Calculations on Cu(100) with one top-layer Cu atom replaced by Si with r²SCAN+rVV10 on rescaled rev-vdW-DF2 geometries (remark: the same calculation in rev-vdW-DF2 missed its lab check on pure metals) yield a formation energy of substitutional Si on the Cu site (referenced to the elemental solids) of -0.59 eV and an energy of segregation from the corresponding site 5.4 Å deep to this site (negative if favorable) of -0.25 eV.
With DFT (r2SCAN), we obtain for polar orthorhombic (Pca21) Hf0.5Zr0.5O2 with V on 6.25% of the cation sites and N on 3.12% of the anion sites (stress-free, one quasi-random Hf15Zr15V2O62N2 cell, uniform polarization reversal with oxygen crossing the cation planes, through Pbcm) (remark: the same calculation in r2SCAN+rVV10 missed its lab check; real films switch at far lower fields) an intrinsic E_c from the steepest slope of the path (forward) of 15.1 MV/cm and an E_c (intrinsic, max. path slope, backward) of 15.1 MV/cm.
Calculations on an ordered monolayer of the carboxylic acid C11H5F17O2 (R-COOH → RCOO* + ½ H2, R = 1H,1H,2H,2H-perfluorodecyl) on unmodified TiN (100) surface (3.2 molecules per nm², 2 per cell) with rev-vdW-DF2 (remark: not checked against measurements) yield a reaction energy per molecule relative to the uncoated surface and gas-phase molecules (negative = favorable) of -2.86 eV, a grafting energy per unit area from the vapour onto the ungrafted surface (negative = favourable) of -9.2 eV/nm² and a WF of the uncoated surface of 3.18 eV.
Calculations on the reaction Ru(tmm)(CO)3 → Ru(tmm)(CO)2* + CO (Ru(tmm)(CO)3 = tricarbonyl(trimethylenemethane)ruthenium) at a full inhibitor layer of (dimethylamino)trimethylsilane (bound by SiMe3(NMe2) + H* → SiC3H9* + C2H7N; 3.0 per nm²), less one molecule per cell, on hydroxylated monoclinic ZrO2 (-111) surface with a bridging OH density of 4.5 nm⁻² (1.33 nm² cell, gas at 10 Pa) with transition-state theory on r²SCAN+rVV10 (remark: not checked against measurements; an unconfirmed saddle; with estimated vibrations) yield an Arrhenius activation energy referenced to the adsorbed state at 250 °C of 1.96 eV, a log10 A (s⁻¹), reaction from the adsorbed state, 250 °C of 12.7, a log10 of the first-order rate constant for reaction of the adsorbed species, in s⁻¹, at 250 °C of -6.1, a log10(k_rev/s⁻¹) at 250 °C of 10.5 and a log10 of the reactive uptake coefficient at 250 °C of -15.9.
With r²SCAN+rVV10, we obtain for one CO molecule in Si30C10O55H30 supercell representing OSG (SiCOH) with 1 terminal methyl per 3 Si (at one cell's lowest site, centred 2.58 Å from the nearest atom of the undisturbed glass, closest contact C to H 2.69 Å, at rest) (remark: the glass is a bond-switching model) an atoms-in-molecules (AIM) net molecular charge of -0.01 e, a separation of the bonded atoms in the molecule of 1.138 angstrom, a max. glass-atom displacement of 0.16 angstrom and a deformation energy of the glass of 0.01 eV.
With LAK on r²SCAN geometries, we obtain for an In atom (bonded to 6 O at 2.05 to 2.42 Å) in amorphous InGaZnO4 of low density (4.75 g/cm³) (defect-free, quenched sample 6) (remark: such values missed their lab check, which had only other elements; a learned potential made the glass) an indium-115 quadrupolar coupling C_Q of 358 MHz.
Calculations on a C atom (bonded to 3 H and C; one of 2 alike) of intact adsorbed Mg(EtCp)2 on silanol-terminated SiO2 (α-cristobalite, (101) face) with 4.9 single ≡Si–OH sites per nm² (coverage 0.61 per nm²) with PBEsol ΔSCF on r²SCAN+rVV10 geometries (remark: its lab check passed, but had no case like this) yield an E_B(C 1s) (adsorbate-free surface E_vac = 0, calibrated to one experimental line) of 289.50 eV.
With PBE0-D3(BJ)//ωB97X-D3(BJ), we obtain for gas-phase negative ion formation via e⁻ + CF2ClI → CF2Cl + I⁻ (remark: not checked against measurements) a 0 K thermochemical threshold energy of -0.97 eV.
Calculations on N on O's site in amorphous Ga-Zn oxide (Ga:Zn = 1:5) (at an O site originally bonded to Ga at 1.84 Å, Zn at 1.96 Å, Zn at 2.06 Å, Zn at 2.15 Å) with HISS (remark: a learned potential made the glass; not checked against measurements, and a related check on crystals missed; a single hole may be bound too weakly; one site in one model) yield an E_CBM - E(0/1+) of 2.12 eV, an E_CBM - E(1−/0) of 1.73 eV, an E(0/1+) - E_VBM of 1.29 eV and an E(1−/0) - E_VBM of 1.68 eV.
Calculations on the gas-phase dissociative ionization e⁻ + AlHFCl → AlHCl + F⁺ + 2 e⁻ with CCSD(T)//ωB97X-D3(BJ) (remark: not checked against measurements) yield a 0 K thermochemical threshold energy of 24.11 eV.
Calculations on one impact of a neutral 25 eV Ar atom on Cl/Si(100) at a coverage of 10.2 atoms/nm² (starting from the clean p(2×2) buckled-dimer surface) (incident along the normal, on a line that passes 1.55 Å from Cl 0.7 Å below the top and 1.81 Å from Cl 1.9 Å below the top, slab at 0 K, depths below the host's highest atom, negative above it) with r²SCAN molecular dynamics (remark: one trajectory, not a mean) yield an E_kin,proj(t = 1.2 fs) of 25.03 eV, an E_kin,proj(t = 7.1 fs) of 24.96 eV, an E_kin,proj(t = 13 fs) of 24.35 eV, an E_kin,proj(t = 19.1 fs) of 21.86 eV, an E_kin,proj(t = 25.7 fs) of 17.80 eV and an E_kin,proj(t = 32.9 fs) of 15.62 eV.
With LAK on r²SCAN geometries, we obtain for an O atom (bonded to 4 In; 3.00 Å from the defect) at interstitial H (charge -1; as H on metal; nearest metals In at 1.8 Å, In at 1.9 Å, In at 2.8 Å, In at 2.9 Å and In at 3.5 Å) in amorphous In2O3 (remark: such values missed their lab check; a learned potential made the glass; usually not the lowest form at this charge) a ¹⁷O quadrupolar coupling constant C_Q of -2.56 MHz.
With LAK on r²SCAN geometries, we obtain for an In atom (bonded to 5 O; 3.29 Å from the defect) at an O vacancy holding one H (charge +1; as H on metal; the missing O was bonded to 3 In; nearest metals In at 2.1 Å, In at 2.3 Å, In at 2.6 Å, In at 2.9 Å and In at 3.3 Å) in amorphous oxide with a metal composition of In:Ga:Zn = 5:1:6 (remark: such values missed their lab check, which had only other elements; a learned potential made the glass) an indium-115 quadrupolar coupling C_Q of -121 MHz.
Calculations on a single Co atom adsorbed on Pt(111) with r²SCAN+rVV10 yield a d_min(adatom–Pt) at the lowest-energy adsorption site of 2.42 angstrom, a h_ad at the global-minimum site (zero at the clean surface's outermost atom) of 1.76 angstrom, a Bader charge q in the most favorable site of 0.61 e, an adatom local spin magnetic moment, magnitude, by Hirshfeld analysis at the energetically most favourable site of 2.37 Bohr magnetons and an energy of the hcp hollow relative to the fcc hollow of 0.004 eV.
Calculations on a cluster of 4 W atoms on a single layer of 1T-PtSe2 (unreacted with the surface) with rev-vdW-DF2 (remark: the same calculation in r2SCAN+rVV10 missed its lab check; rests on an intact structure that is metastable against reacting with the surface; the flat form isn't level) yield an energy of the heaped or upright form less the flat-lying form of -0.73 eV.
Calculations on tantalum substituting for silicon in zinc-blende Si0.5Ge0.5 (an ordered alloy, net spin 0 μB at charge +1 and 1 μB at charge 0, in a metastable form at charge +1) with hybrid DFT (HSE06) (remark: such values missed their lab check) yield a lattice relaxation energy in charge state +1, starting from the relaxed structure of charge state 0 of 0.03 eV, a dimensionless Huang–Rhys coupling constant S for the defect relaxing in charge state +1 from its charge 0 geometry of 1.6, a ħΩ (charge +1, +1/0 configuration coordinate) of 20 meV, a lattice relaxation energy in charge state 0, starting from the relaxed structure of charge state +1 of 0.03 eV, a dimensionless Huang–Rhys coupling constant S for the defect relaxing in charge state 0 from its charge +1 geometry of 1.6 and a ħΩ (charge 0, +1/0 configuration coordinate) of 20 meV.